Simulation summary

orthorhombic Ga4NiHo (#63), (010) slab, no spin | r2SCAN meta-GGA | vacuum work function 4.34 eV
fcc Cu, (331) slab | r2SCAN meta-GGA | vacuum work function 4.45 eV [lab value: Cu (Fm-3m): work function 4.65 eV (clean metal electrode)]